{"compound": "In-Ga-O in the amorphous phase (In:Ga at. ratio 3:1)", "system": "O atom (bonded to 2 In and 1 Ga at 1.83 to 2.17 Å) (the lower in coupling of 2 such), sample 2, generated by quenching, no defect introduced", "method": "r²SCAN", "remark": "such values missed their lab check; a learned potential made the glass", "C_Q (e²qQ/h) of ¹⁷O [MHz]": 4.60, "electric-field-gradient (EFG) asymmetry η": 0.71}
{"compound": "reduced-density amorphous InGaZnO4 (ρ = 4.75 g cm⁻³)", "system": "O atom (bonded to 2 Ga; to 2 Ga and 1 Zn without the defect; 3.88 Å from the defect) at interstitial H (charge +1; as a hydroxyl; nearest metals Ga at 2.3 Å, Ga at 2.6 Å, In at 2.7 Å, Ga at 2.9 Å and Ga at 3.1 Å)", "method": "HSE06 on r2SCAN geometries", "remark": "such values missed their lab check; a learned potential made the glass; includes a lasting rearrangement of the glass", "C_Q (e²qQ/h) of ¹⁷O [MHz]": -5.43}